Calculated properties

Q: What does Stillinger-Weber (force field) give for Cd2HgS2Se in I-4m2?
A: The elastic stiffness coefficient c44 is 36.84 GPa, the Poisson's ratio (Voigt–Reuss–Hill average) is 0.276, the longitudinal wave velocity of the polycrystalline aggregate is 4.117 km/s, the polycrystalline shear wave velocity is 2.289 km/s and the Debye temperature Θ_D from the average sound velocity is 256.7 K.

Task: estimate the PBEsol result for Ga3Li in Pm-3m.
Answer: elastic stiffness coefficient c44 19.65 GPa, Poisson's ratio (Voigt–Reuss–Hill average) 0.312, longitudinal wave velocity of the polycrystalline aggregate 3.900 km/s, polycrystalline shear wave velocity 2.040 km/s and Debye temperature Θ_D from the average sound velocity 270.0 K